Task: estimate the r²SCAN shifted to the HSE06 gap result for K5NaF6 (C2/m).
Answer: E_onset (direct absorption, α = 1/μm) 8.23 eV, computed absorption edge offset above E_g 0.01 eV, E_onset (direct absorption, α = 10/μm) 8.90 eV, absorption coefficient at 589 nm from direct transitions 0.00 per μm and limiting efficiency of a 0.5-micrometre-thick solar cell based on the direct absorption spectrum 0.0 %

Q: What does r²SCAN+U shifted to the HSE06 gap give for monoclinic VGaO3 (P21/m)?
A: The E_onset (direct absorption, α = 1/μm) is 3.52 eV, the computed absorption edge offset above E_g is 0.11 eV, the E_onset (direct absorption, α = 10/μm) is 5.38 eV, the absorption coefficient at 589 nm from direct transitions is 0.00 per μm and the limiting efficiency of a 0.5-micrometre-thick solar cell based on the direct absorption spectrum is 1.0 %.

Task: estimate the r²SCAN+rVV10 shifted to the HSE06 gap result for monoclinic C18H20N2 (P21/c).
Answer: E_onset (direct absorption, α = 1/μm) 4.34 eV, computed absorption edge offset above E_g 0.03 eV, E_onset (direct absorption, α = 10/μm) 4.51 eV, absorption coefficient at 589 nm from direct transitions 0.00 per μm and limiting efficiency of a 0.5-micrometre-thick solar cell based on the direct absorption spectrum 0.0 %

Task: estimate the r²SCAN+rVV10 shifted to the HSE06 gap result for triclinic PtC10N2H8Cl2F2 (P-1).
Answer: E_onset (direct absorption, α = 1/μm) 4.14 eV, computed absorption edge offset above E_g 0.46 eV, E_onset (direct absorption, α = 10/μm) 4.19 eV, absorption coefficient at 589 nm from direct transitions 0.00 per μm and limiting efficiency of a 0.5-micrometre-thick solar cell based on the direct absorption spectrum 0.2 %

Q: What does r²SCAN+U shifted to the HSE06 gap give for tetragonal UK5Br8 (I-4)?
A: The E_onset (direct absorption, α = 1/μm) is 3.67 eV, the computed absorption edge offset above E_g is 0.16 eV, the E_onset (direct absorption, α = 10/μm) is 6.08 eV, the absorption coefficient at 589 nm from direct transitions is 0.00 per μm and the limiting efficiency of a 0.5-micrometre-thick solar cell based on the direct absorption spectrum is 0.6 %.

Task: estimate the r²SCAN shifted to the HSE06 gap result for hexagonal Zn4RbSbO7 (P63mc).
Answer: E_onset (direct absorption, α = 1/μm) 2.88 eV, computed absorption edge offset above E_g 0.03 eV, E_onset (direct absorption, α = 10/μm) 3.87 eV, absorption coefficient at 589 nm from direct transitions 0.00 per μm and limiting efficiency of a 0.5-micrometre-thick solar cell based on the direct absorption spectrum 5.9 %

Task: estimate the r²SCAN shifted to the HSE06 gap result for orthorhombic RhPdRbF6 (Imma).
Answer: E_onset (direct absorption, α = 1/μm) 3.24 eV, computed absorption edge offset above E_g 0.11 eV, E_onset (direct absorption, α = 10/μm) 3.78 eV, absorption coefficient at 589 nm from direct transitions 0.00 per μm and limiting efficiency of a 0.5-micrometre-thick solar cell based on the direct absorption spectrum 2.4 %

Q: What does r²SCAN+U+rVV10 shifted to the HSE06 gap give for orthorhombic CoLiBr3 (Ama2)?
A: The E_onset (direct absorption, α = 1/μm) is 4.06 eV, the computed absorption edge offset above E_g is 0.15 eV, the E_onset (direct absorption, α = 10/μm) is 4.36 eV, the absorption coefficient at 589 nm from direct transitions is 0.00 per μm and the limiting efficiency of a 0.5-micrometre-thick solar cell based on the direct absorption spectrum is 0.0 %.

Task: estimate the r²SCAN+U+rVV10 shifted to the HSE06 gap result for orthorhombic Ni2Tl3F7 (Cmmm).
Answer: E_onset (direct absorption, α = 1/μm) 4.48 eV, computed absorption edge offset above E_g 0.43 eV, E_onset (direct absorption, α = 10/μm) 4.81 eV, absorption coefficient at 589 nm from direct transitions 0.00 per μm and limiting efficiency of a 0.5-micrometre-thick solar cell based on the direct absorption spectrum 0.0 %

Task: estimate the r²SCAN+U shifted to the HSE06 gap result for ZnNiF4 (C2/c).
Answer: E_onset (direct absorption, α = 1/μm) 6.19 eV, computed absorption edge offset above E_g 0.38 eV, E_onset (direct absorption, α = 10/μm) 6.60 eV, absorption coefficient at 589 nm from direct transitions 0.00 per μm and limiting efficiency of a 0.5-micrometre-thick solar cell based on the direct absorption spectrum 0.0 %

Q: What does r²SCAN shifted to the HSE06 gap give for Rb2Zn(SeO3)2 (R-3m)?
A: The E_onset (direct absorption, α = 1/μm) is 6.14 eV, the computed absorption edge offset above E_g is 0.25 eV, the E_onset (direct absorption, α = 10/μm) is 6.24 eV, the absorption coefficient at 589 nm from direct transitions is 0.00 per μm and the limiting efficiency of a 0.5-micrometre-thick solar cell based on the direct absorption spectrum is 0.0 %.

Q: What does r²SCAN+rVV10 shifted to the HSE06 gap give for C14H24N6O12S2Zn (P-1)?
A: The E_onset (direct absorption, α = 1/μm) is 3.22 eV, the computed absorption edge offset above E_g is 0.10 eV, the E_onset (direct absorption, α = 10/μm) is 3.26 eV, the absorption coefficient at 589 nm from direct transitions is 0.00 per μm and the limiting efficiency of a 0.5-micrometre-thick solar cell based on the direct absorption spectrum is 1.9 %.

Task: estimate the r²SCAN shifted to the HSE06 gap result for monoclinic TaAg3F8 (C2/c).
Answer: E_onset (direct absorption, α = 1/μm) 4.98 eV, computed absorption edge offset above E_g 0.78 eV, E_onset (direct absorption, α = 10/μm) 5.46 eV, absorption coefficient at 589 nm from direct transitions 0.00 per μm and limiting efficiency of a 0.5-micrometre-thick solar cell based on the direct absorption spectrum 0.0 %

Q: What does r²SCAN+rVV10 shifted to the HSE06 gap give for trigonal Cs3ICl2 (P-3m1)?
A: The E_onset (direct absorption, α = 1/μm) is 5.10 eV, the computed absorption edge offset above E_g is 0.11 eV, the E_onset (direct absorption, α = 10/μm) is 5.81 eV, the absorption coefficient at 589 nm from direct transitions is 0.00 per μm and the limiting efficiency of a 0.5-micrometre-thick solar cell based on the direct absorption spectrum is 0.0 %.

Task: estimate the r²SCAN+rVV10 shifted to the HSE06 gap result for monoclinic C11H21N2O5P (P21).
Answer: E_onset (direct absorption, α = 1/μm) 5.44 eV, computed absorption edge offset above E_g 0.04 eV, E_onset (direct absorption, α = 10/μm) 5.44 eV, absorption coefficient at 589 nm from direct transitions 0.00 per μm and limiting efficiency of a 0.5-micrometre-thick solar cell based on the direct absorption spectrum 0.0 %

Q: What does r²SCAN+rVV10 shifted to the HSE06 gap give for C10H6Cl6HgN2 (P-4b2)?
A: The E_onset (direct absorption, α = 1/μm) is 4.39 eV, the computed absorption edge offset above E_g is 0.25 eV, the E_onset (direct absorption, α = 10/μm) is 5.01 eV, the absorption coefficient at 589 nm from direct transitions is 0.00 per μm and the limiting efficiency of a 0.5-micrometre-thick solar cell based on the direct absorption spectrum is 0.0 %.

Task: estimate the r²SCAN+rVV10 shifted to the HSE06 gap result for triclinic C14H14FNO2 (P-1).
Answer: E_onset (direct absorption, α = 1/μm) 5.19 eV, computed absorption edge offset above E_g 0.06 eV, E_onset (direct absorption, α = 10/μm) 5.28 eV, absorption coefficient at 589 nm from direct transitions 0.00 per μm and limiting efficiency of a 0.5-micrometre-thick solar cell based on the direct absorption spectrum 0.0 %

Task: estimate the r²SCAN+rVV10 shifted to the HSE06 gap result for monoclinic C7H13BF3N (P21/m).
Answer: E_onset (direct absorption, α = 1/μm) 8.57 eV, computed absorption edge offset above E_g 0.38 eV, E_onset (direct absorption, α = 10/μm) 9.41 eV, absorption coefficient at 589 nm from direct transitions 0.00 per μm and limiting efficiency of a 0.5-micrometre-thick solar cell based on the direct absorption spectrum 0.0 %

Task: estimate the r²SCAN+U shifted to the HSE06 gap result for monoclinic Mo2Co2NaO10H3 (C2/m).
Answer: E_onset (direct absorption, α = 1/μm) 4.13 eV, computed absorption edge offset above E_g 0.14 eV, E_onset (direct absorption, α = 10/μm) 4.35 eV, absorption coefficient at 589 nm from direct transitions 0.00 per μm and limiting efficiency of a 0.5-micrometre-thick solar cell based on the direct absorption spectrum 0.0 %

Task: estimate the r²SCAN+rVV10 shifted to the HSE06 gap result for triclinic SnPuRbBr6 (P1).
Answer: E_onset (direct absorption, α = 1/μm) 4.56 eV, computed absorption edge offset above E_g 1.35 eV, E_onset (direct absorption, α = 10/μm) 5.32 eV, absorption coefficient at 589 nm from direct transitions 0.00 per μm and limiting efficiency of a 0.5-micrometre-thick solar cell based on the direct absorption spectrum 0.6 %

Task: estimate the r²SCAN+U+rVV10 shifted to the HSE06 gap result for rhombohedral VMn3Br8 (R-3m).
Answer: E_onset (direct absorption, α = 1/μm) 3.85 eV, computed absorption edge offset above E_g 0.08 eV, E_onset (direct absorption, α = 10/μm) 5.62 eV, absorption coefficient at 589 nm from direct transitions 0.00 per μm and limiting efficiency of a 0.5-micrometre-thick solar cell based on the direct absorption spectrum 0.1 %

Task: estimate the r²SCAN shifted to the HSE06 gap result for GaPOSe3 (P1).
Answer: E_onset (direct absorption, α = 1/μm) 3.27 eV, computed absorption edge offset above E_g 0.24 eV, E_onset (direct absorption, α = 10/μm) 3.51 eV, absorption coefficient at 589 nm from direct transitions 0.00 per μm and limiting efficiency of a 0.5-micrometre-thick solar cell based on the direct absorption spectrum 2.4 %

Q: What does r²SCAN shifted to the HSE06 gap give for CsKNp2O7 (P4/mmm)?
A: The E_onset (direct absorption, α = 1/μm) is 3.90 eV, the computed absorption edge offset above E_g is 0.71 eV, the E_onset (direct absorption, α = 10/μm) is 3.98 eV, the absorption coefficient at 589 nm from direct transitions is 0.00 per μm and the limiting efficiency of a 0.5-micrometre-thick solar cell based on the direct absorption spectrum is 0.4 %.

Task: estimate the r²SCAN+rVV10 shifted to the HSE06 gap result for C2H9N4O5P (P-1).
Answer: E_onset (direct absorption, α = 1/μm) 6.40 eV, computed absorption edge offset above E_g 0.02 eV, E_onset (direct absorption, α = 10/μm) 6.42 eV, absorption coefficient at 589 nm from direct transitions 0.00 per μm and limiting efficiency of a 0.5-micrometre-thick solar cell based on the direct absorption spectrum 0.0 %

Task: estimate the r²SCAN+rVV10 shifted to the HSE06 gap result for C16H26NiO2S4 (P-1).
Answer: E_onset (direct absorption, α = 1/μm) 3.44 eV, computed absorption edge offset above E_g 0.02 eV, E_onset (direct absorption, α = 10/μm) 4.10 eV, absorption coefficient at 589 nm from direct transitions 0.00 per μm and limiting efficiency of a 0.5-micrometre-thick solar cell based on the direct absorption spectrum 1.1 %

Q: What does r²SCAN+U+rVV10 shifted to the HSE06 gap give for monoclinic (NH4)2Fe3(P2O7)2·2H2O (P21/c)?
A: The E_onset (direct absorption, α = 1/μm) is 4.57 eV, the computed absorption edge offset above E_g is 0.60 eV, the E_onset (direct absorption, α = 10/μm) is 6.81 eV, the absorption coefficient at 589 nm from direct transitions is 0.00 per μm and the limiting efficiency of a 0.5-micrometre-thick solar cell based on the direct absorption spectrum is 0.0 %.

Task: estimate the r²SCAN shifted to the HSE06 gap result for rhombohedral PaCsF6 (R-3).
Answer: E_onset (direct absorption, α = 1/μm) 6.98 eV, computed absorption edge offset above E_g 0.25 eV, E_onset (direct absorption, α = 10/μm) 7.88 eV, absorption coefficient at 589 nm from direct transitions 0.00 per μm and limiting efficiency of a 0.5-micrometre-thick solar cell based on the direct absorption spectrum 0.0 %

Q: What does r²SCAN shifted to the HSE06 gap give for tetragonal PuNaK2F8 (I4/mmm)?
A: The E_onset (direct absorption, α = 1/μm) is 4.60 eV, the computed absorption edge offset above E_g is 0.93 eV, the E_onset (direct absorption, α = 10/μm) is 4.72 eV, the absorption coefficient at 589 nm from direct transitions is 0.00 per μm and the limiting efficiency of a 0.5-micrometre-thick solar cell based on the direct absorption spectrum is 0.2 %.

Q: What does r²SCAN shifted to the HSE06 gap give for RbTlSO4 (Cmcm)?
A: The E_onset (direct absorption, α = 1/μm) is 4.73 eV, the computed absorption edge offset above E_g is 0.04 eV, the E_onset (direct absorption, α = 10/μm) is 5.88 eV, the absorption coefficient at 589 nm from direct transitions is 0.00 per μm and the limiting efficiency of a 0.5-micrometre-thick solar cell based on the direct absorption spectrum is 0.0 %.

Q: What does r²SCAN shifted to the HSE06 gap give for BeP2O6 (C2221)?
A: The E_onset (direct absorption, α = 1/μm) is 8.97 eV, the computed absorption edge offset above E_g is 1.04 eV, the E_onset (direct absorption, α = 10/μm) is 9.90 eV, the absorption coefficient at 589 nm from direct transitions is 0.00 per μm and the limiting efficiency of a 0.5-micrometre-thick solar cell based on the direct absorption spectrum is 0.0 %.

Q: What does r²SCAN shifted to the HSE06 gap give for GdCl2F (C2/c)?
A: The E_onset (direct absorption, α = 1/μm) is 6.32 eV, the computed absorption edge offset above E_g is 0.04 eV, the E_onset (direct absorption, α = 10/μm) is 6.67 eV, the absorption coefficient at 589 nm from direct transitions is 0.00 per μm and the limiting efficiency of a 0.5-micrometre-thick solar cell based on the direct absorption spectrum is 0.0 %.

Q: What does r²SCAN+rVV10 shifted to the HSE06 gap give for monoclinic Rb2GeO2Se (C2/m)?
A: The E_onset (direct absorption, α = 1/μm) is 3.88 eV, the computed absorption edge offset above E_g is 0.18 eV, the E_onset (direct absorption, α = 10/μm) is 5.12 eV, the absorption coefficient at 589 nm from direct transitions is 0.00 per μm and the limiting efficiency of a 0.5-micrometre-thick solar cell based on the direct absorption spectrum is 0.3 %.